First-principles data

r2SCAN+rVV10 gives LaMnAsTe (space group #119) an atomic volume of 27.3 Å³ per atom.
HSE predicts that Mg2C3 (space group #58) has a computed minimum direct band gap of 3.52 eV.
r²SCAN predicts that YMo (space group #12) (remark: the magnetic order is undecided) has a largest site-resolved magnetic moment of 0.40 μ_B, a magnetization of 0.02 T, an abs(P(E_F)) of 7 % and an energetic preference for ferromagnetism over the lowest-lying alternative ordering of -3 meV per magnetic atom.
r²SCAN gives Mg3Mn2N4 (space group C2/m) a total magnetic moment per atom of 0.02 μB/atom.
r2SCAN+rVV10 gives TaCO4 (space group Cmmm) a computed energy band gap of 0.99 eV.
r²SCAN predicts that Zn2BeWN4 (space group #82) has an atomic volume of 10.9 Å³ per atom.
PBEsol+DMFT at 600 K with a fixed double counting predicts that Cr4S5 (space group #63) (double counting: fixed, bands: pbesol, kelvin: 600) has a smaller of the magnetic-ion shares of the valence and conduction band edge states in DMFT, taken as 0 when no gap exists or a wide band sets it of 0.00 % and a DMFT lasting moment m averaged over the Cr sites of 3.53 μ_B.
r²SCAN predicts that RbSbO3 (space group P-31c) has a volumetric mass density of 5.09 g cm⁻³, an energy relative to competing phases of -46 meV per atom and a cohesive energy of 4.10 eV atom⁻¹.
r²SCAN predicts that TiFe4Si3 (space group #123) has a volumetric mass density of 6.90 g cm⁻³, an energy relative to competing phases of -5 meV per atom and a cohesive energy of 5.08 eV atom⁻¹.
r2SCAN+rVV10 predicts that PtGa2Te4 (space group #11) has a formation energy per atom of -0.43 eV atom⁻¹.
r²SCAN gives PtGeO3 (space group #62) an atomic volume of 11.7 Å³ per atom.
r²SCAN gives Si2BAs (space group C222) a total magnetic moment per atom of 0.00 μB/atom.
r²SCAN predicts that Ti3B2 (space group #12) has a volumetric mass density of 4.57 g cm⁻³, an energy relative to competing phases of 19 meV per atom, a cohesive energy of 5.98 eV atom⁻¹ and a total DOS at the Fermi energy of 0.50 per eV per atom.
r²SCAN predicts that Sc2Ni6Ga5 (space group #200) has an atomic volume of 13.3 Å³ per atom.
r2SCAN+rVV10 gives Ga2AlSbTe6 (space group C2/m) an atomic volume of 33.0 Å³ per atom.
r²SCAN predicts that Ni9Ge (space group P4/m) has a volumetric mass density of 9.30 g cm⁻³, an energy relative to competing phases of 35 meV per atom, a cohesive energy of 4.64 eV atom⁻¹ and a total DOS at the Fermi energy of 1.14 per eV per atom.
optB88-vdW gives TiMnFeGa (space group #216) a total magnetic moment per atom of 0.48 μB/atom.
r²SCAN predicts that VWCu2 (space group #129) has an atomic volume of 13.1 Å³ per atom.
r²SCAN predicts that the Ti2O3 (130) surface (space group #71) has a surface energy γ of 0.95 J m-2.
r²SCAN gives the HfNbMn3Al (21-30) surface (space group #186) a surface energy γ of 2.23 J m-2.
r²SCAN predicts that Cs2SiF6 (space group #225) has a volumetric mass density of 3.86 g cm⁻³, an energy relative to competing phases of -87 meV per atom and a cohesive energy of 4.69 eV atom⁻¹.
r²SCAN predicts that SrMg2O3 (space group #12) has a volumetric mass density of 4.02 g cm⁻³, an energy relative to competing phases of 294 meV per atom and a cohesive energy of 4.97 eV atom⁻¹.
r²SCAN gives Mn2Ti7Nb2N9 (space group #139) a formation energy per atom of -1.59 eV atom⁻¹.
r2SCAN+U+rVV10 gives YVI5 (space group #13) an atomic volume of 37.9 Å³ per atom.
r2SCAN+rVV10 gives Cd2Ga3P3Se2 (space group #44) (nonmagnetic calculation) a formation energy per atom of -0.55 eV atom⁻¹.
r2SCAN+U+rVV10 predicts that AgCrF7 (space group #14) (remark: the magnetic order is undecided) has a total magnetic moment per atom of 0.00 μB/atom.
HSE predicts that GeO (space group #62) has a computed energy band gap of 1.85 eV.
LDA+U, by the generalised Bloch theorem predicts that TbMnO3 (space group Pnma) has a spin-spiral stabilisation energy relative to the most stable collinear order (generalised Bloch theorem) of 0.0 meV per magnetic atom.
r2SCAN+rVV10 gives ZrWSe4 (space group #194) a total magnetic moment per atom of 0.00 μB/atom.
r2SCAN+rVV10 predicts that Co2ZrSe3 (space group P21/m) (remark: the magnetic order is undecided) has a largest site-resolved magnetic moment of 1.91 μ_B, a magnetization of 0.31 T, an abs(P(E_F)) of 6 % and an energetic preference for ferromagnetism over the lowest-lying alternative ordering of 0.0 meV per magnetic atom.
r2SCAN+U gives Na2Ni2(SO4)3 (space group C2/c) an atomic volume of 12.3 Å³ per atom.
GGA-PBEsol gives SrRuN (space group #131) a total magnetic moment per atom of 0.00 μB/atom.